Computed values

With optB88-vdW on rev-vdW-DF2 geometries, we obtain for an ordered monolayer of the aminosilane C14H16F17NSi (O-H* + R-SiMe2(NMe2) → O-SiMe2R* + HNMe2, R = 1H,1H,2H,2H-perfluorodecyl) on hydroxylated wurtzite ZnO(0001), with 5.6 bridging OH per nm² (2.77 molecules per nm², 1 per cell) (remark: not checked against measurements; the polar slab has an unscreened field) a monolayer formation energy per molecule from the uncoated substrate and the vapor (negative values favorable) of -2.08 eV.
With rev-vdW-DF2, we obtain for an ordered monolayer of the phosphonic acid C6H2F5O3P (R-PO(OH)2 → RPO3H* + H*, R = pentafluorophenyl, H* on a surface anion) on bare (10-10)-oriented AlN surface (2.59 molecules per nm², 2 per cell) (remark: not checked against measurements; protons moved, so the layer isn't quite the equation's product) a monolayer formation energy per molecule from the uncoated substrate and the vapor (negative values favorable) of -6.74 eV and an energy change per unit area on reaction of the gas with the uncoated surface (negative if energy is released) of -17.5 eV/nm².
With rev-vdW-DF2, we obtain for an ordered monolayer of the thiol C6HF5S (R-SH → RS* + ½ H2, R = pentafluorophenyl) on bare Al(111) surface (2.9 molecules per nm², 1 per cell) (remark: not checked against measurements; a thicker slab binds a little more weakly) a monolayer formation energy per molecule from the uncoated substrate and the vapor (negative values favorable) of -1.51 eV and an energy change per unit area on reaction of the gas with the uncoated surface (negative if energy is released) of -4.4 eV/nm².
Calculations on an ordered monolayer of the sulfonic acid C18H38O3S (R-SO3H → RSO3* + ½ H2, R = octadecyl) on bare Ir(111) surface (5.24 molecules per nm², 1 per cell) with r²SCAN+rVV10 on rev-vdW-DF2 geometries (remark: not checked against measurements; a thicker slab probably binds a little more strongly) yield a monolayer formation energy per molecule from the uncoated substrate and the vapor (negative values favorable) of -2.44 eV.
Calculations on an ordered monolayer of the phosphonic acid C12H27O3P (R-PO(OH)2 → RPO3H* + H*, R = dodecyl, H* on a surface anion) on bare GaN(10-10) (2.43 molecules per nm², 2 per cell) with r²SCAN+rVV10 on rev-vdW-DF2 geometries (remark: not checked against measurements; protons moved, so the layer isn't quite the equation's product) yield a monolayer formation energy per molecule from the uncoated substrate and the vapor (negative values favorable) of -6.34 eV.
With rev-vdW-DF2, we obtain for an ordered monolayer of the carboxylic acid C5H10O2 (R-COOH → RCOO* + ½ H2, R = butyl) on bare Nb(110) surface (3.72 molecules per nm², 2 per cell) (remark: not checked against measurements; a carboxylate has bent over, and binds through its carbon too) a monolayer formation energy per molecule from the uncoated substrate and the vapor (negative values favorable) of -3.49 eV and an energy change per unit area on reaction of the gas with the uncoated surface (negative if energy is released) of -13.0 eV/nm².
With r²SCAN+rVV10 on rev-vdW-DF2 geometries, we obtain for an ordered monolayer of the amine C18H39N (R-NH2 → RNH2*, R = octadecyl) on bare Pt(111) surface (3.75 molecules per nm², 1 per cell) (remark: not checked against measurements) a monolayer formation energy per molecule from the uncoated substrate and the vapor (negative values favorable) of -2.76 eV and a substrate work function before coating of 5.84 eV.
Calculations on an ordered monolayer of the thiol C11H24S (R-SH → RS* + ½ H2, R = undecyl) on bare Ta(110) surface (5.21 molecules per nm², 2 per cell) with BEEF-vdW on rev-vdW-DF2 geometries (remark: not checked against measurements) yield a monolayer formation energy per molecule from the uncoated substrate and the vapor (negative values favorable) of -2.85 eV and a substrate work function before coating of 5.01 eV.
Calculations on an ordered monolayer of the sulfonic acid C10H5F17O3S (R-SO3H → RSO3* + H*, R = 1H,1H,2H,2H-perfluorodecyl, H* on a surface anion) on TiO2(101) (anatase, clean surface) (2.58 molecules per nm², 1 per cell) with BEEF-vdW on rev-vdW-DF2 geometries (remark: not checked against measurements) yield a monolayer formation energy per molecule from the uncoated substrate and the vapor (negative values favorable) of -2.28 eV.
With r²SCAN+rVV10 on rev-vdW-DF2 geometries, we obtain for an ordered monolayer of the alcohol C10H5F17O (R-OH → RO* + ½ H2, R = 1H,1H,2H,2H-perfluorodecyl) on bare (110)-oriented RuAl surface (3.19 molecules per nm², 2 per cell) (remark: not checked against measurements; r2SCAN+rVV10's magnetism here may be an artefact) a monolayer formation energy per molecule from the uncoated substrate and the vapor (negative values favorable) of -1.88 eV and a substrate work function before coating of 4.82 eV.
Calculations on an ordered monolayer of the alcohol C4H10O (R-OH → RO* + ½ H2, R = butyl) on bare Au(111) surface (3.92 molecules per nm², 2 per cell) with rev-vdW-DF2 (remark: not checked against measurements; without the herringbone reconstruction) yield a monolayer formation energy per molecule from the uncoated substrate and the vapor (negative values favorable) of 0.57 eV, an energy change per unit area on reaction of the gas with the uncoated surface (negative if energy is released) of 2.2 eV/nm² and a substrate work function before coating of 5.49 eV.
With optB88-vdW on rev-vdW-DF2 geometries, we obtain for an ordered monolayer of the thiol C4H10S (R-SH → RS* + H*, R = butyl, H* on a surface anion) on bare MgO(100) (3.25 molecules per nm², 2 per cell) (remark: not checked against measurements; protons moved, so the layer isn't quite the equation's product) a monolayer formation energy per molecule from the uncoated substrate and the vapor (negative values favorable) of -0.97 eV.